Calculated properties

| compound | case | method | remark | result |
|---|---|---|---|---|
| free-standing Hf0.5Zr0.5O2 slab (parent phase: monoclinic P21/c, orientation: (010), cation layers: 5) | Hf and Zr in alternate planes, bare | HSE06 on r2SCAN+rVV10 geometries | not checked against measurements; the k-mesh can miss a band edge | electron affinity (EA) based on the bulk conduction band edge, averaged over the top and bottom surfaces 3.54 eV |
| Pca2_1 ZrO2 (011) slab in vacuum (8 cation layers) | polar axis c, bare | HSE06 on r2SCAN+rVV10 geometries | not checked against measurements; it may have no barrier to the lower form; only metastable; the k-mesh can miss a band edge | electron affinity from the bulk CBM at the positive polar surface 0.45 eV; bulk-referenced electron affinity (negative polarization face) 2.31 eV |